First-principles data

Q: What does r2SCAN meta-GGA give for the 197Au Mössbauer spectrum of AuGeAs (C2)?
A: The quadrupolar splitting for Au is 4.58 mm/s, the Vzz at the Au nucleus is 43.1 ×10²¹ V/m² and the electric field gradient asymmetry η at the gold nucleus is 0.13.

Q: What does r2SCAN meta-GGA give for the 193Ir Mössbauer spectrum of intermetallic Mg2IrGa6 (P-3m1, #164)?
A: The quadrupolar splitting for Ir is -1.94 mm/s, the Vzz at the Ir nucleus is -12.6 ×10²¹ V/m² and the electric field gradient asymmetry η at the iridium nucleus is 0.00.

Q: What does r2SCAN meta-GGA give for the 193Ir Mössbauer spectrum of Y2CoIrSi4 (Amm2)?
A: The quadrupolar splitting for Ir is -1.28 mm/s, the Vzz at the Ir nucleus is -8.29 ×10²¹ V/m² and the electric field gradient asymmetry η at the iridium nucleus is 0.13.

Task: estimate the r2SCAN meta-GGA result for the 197Au Mössbauer spectrum of intermetallic ZrPdPtAu (I-4m2, #119).
Answer: quadrupolar splitting for Au -2.06 mm/s, Vzz at the Au nucleus -19.4 ×10²¹ V/m² and electric field gradient asymmetry η at the gold nucleus 0.00

Q: What does r2SCAN meta-GGA give for the 197Au Mössbauer spectrum of AgAuSn2 (R3m)?
A: The quadrupolar splitting for Au is 0.71 mm/s, the Vzz at the Au nucleus is 6.66 ×10²¹ V/m² and the electric field gradient asymmetry η at the gold nucleus is 0.00.

Q: What does r2SCAN meta-GGA give for the 193Ir Mössbauer spectrum of intermetallic La8CoRh2Ir (P2/m, #10)?
A: The quadrupolar splitting for Ir is 2.92 mm/s, the Vzz at the Ir nucleus is 17.0 ×10²¹ V/m² and the electric field gradient asymmetry η at the iridium nucleus is 0.86.

Q: What does r2SCAN meta-GGA give for the 197Au Mössbauer spectrum of intermetallic Sr2AuSn6 (Amm2, #38)?
A: The quadrupolar splitting for Au is -0.97 mm/s, the Vzz at the Au nucleus is -9.05 ×10²¹ V/m² and the electric field gradient asymmetry η at the gold nucleus is 0.20.

Task: estimate the r2SCAN meta-GGA result for the 193Ir Mössbauer spectrum of La2IrAu (R-3m).
Answer: quadrupolar splitting for Ir -0.61 mm/s, Vzz at the Ir nucleus -3.99 ×10²¹ V/m² and electric field gradient asymmetry η at the iridium nucleus 0.00

Q: What does r2SCAN meta-GGA give for the 193Ir Mössbauer spectrum of gadolinium iridium germanide GdIrGe2 (Immm, #71)?
A: The quadrupolar splitting for Ir is -2.74 mm/s and the Vzz at the Ir nucleus is -16.0 ×10²¹ V/m².

Q: What does r2SCAN meta-GGA give for the 193Ir Mössbauer spectrum of ThCr2Si2-type YbIr2Si2?
A: The quadrupolar splitting for Ir is 0.11 mm/s, the Vzz at the Ir nucleus is 0.71 ×10²¹ V/m² and the electric field gradient asymmetry η at the iridium nucleus is 0.00.

Task: estimate the r2SCAN meta-GGA result for the 193Ir Mössbauer spectrum of Sc2ZrNiIr2Al3 (Amm2, #38).
Answer: quadrupolar splitting for Ir 5.03 mm/s, Vzz at the Ir nucleus 32.2 ×10²¹ V/m² and electric field gradient asymmetry η at the iridium nucleus 0.30

Q: What does r2SCAN meta-GGA give for the 197Au Mössbauer spectrum of intermetallic Ti2Pd8Au (C2/m, #12)?
A: The quadrupolar splitting for Au is -0.73 mm/s, the Vzz at the Au nucleus is -6.42 ×10²¹ V/m² and the electric field gradient asymmetry η at the gold nucleus is 0.69.

Q: What does r2SCAN meta-GGA give for the 193Ir Mössbauer spectrum of Y2IrGa8 (P4/mmm)?
A: The quadrupolar splitting for Ir is 0.29 mm/s, the Vzz at the Ir nucleus is 1.90 ×10²¹ V/m² and the electric field gradient asymmetry η at the iridium nucleus is 0.00.

Q: What does r2SCAN meta-GGA give for the 193Ir Mössbauer spectrum of calcium rhodium iridium phosphide Ca2Rh3IrP4 (P-4m2, #115)?
A: The quadrupolar splitting for Ir is -0.71 mm/s, the Vzz at the Ir nucleus is -4.63 ×10²¹ V/m² and the electric field gradient asymmetry η at the iridium nucleus is 0.00.

Q: What does r2SCAN meta-GGA give for the 193Ir Mössbauer spectrum of intermetallic YNb2Ir2 (I4/mmm, #139)?
A: The quadrupolar splitting for Ir is -3.01 mm/s, the Vzz at the Ir nucleus is -19.5 ×10²¹ V/m² and the electric field gradient asymmetry η at the iridium nucleus is 0.00.

Q: What does r2SCAN meta-GGA give for the 193Ir Mössbauer spectrum of Ti6IrN (P-1)?
A: The quadrupolar splitting for Ir is 3.85 mm/s, the Vzz at the Ir nucleus is 24.8 ×10²¹ V/m² and the electric field gradient asymmetry η at the iridium nucleus is 0.20.